Calculated properties

- CsNiBr3 in P63/mmc: r2SCAN+U+rVV10 net magnetization 0.0 μB per atom
- Ca₂CrTaO₆ in No. 12: r2SCAN+U net magnetization 0.0 μB per atom
- NiSiO₃ in No. 15: r2SCAN+U net magnetization 0.0 μB per atom
- BaRu₂O₆ in No. 162: r²SCAN net magnetization 0.0 μB per atom